3C-silicon carbide (F4̄3m), La-on-Si substitution (La(Si)), charge state -1, free-carrier scattering neglected
functional: r²SCAN + T-matrix and Boltzmann transport
remark: this method missed its lab check on dopants that give free carriers; the defect's scattering is probably a little low; may not be converged in the phonon mesh
lattice thermal conductivity (LTC) with 1 × 10^17 defects/cm^3 at T = 300 K: 501 W/mK
lattice thermal conductivity (LTC) with 1 × 10^18 defects/cm^3 at T = 300 K: 475 W/mK
lattice thermal conductivity (LTC) with 1 × 10^19 defects/cm^3 at T = 300 K: 371 W/mK
κ_L at 300 K with 1 × 10²⁰ defects/cm³: 170 W/mK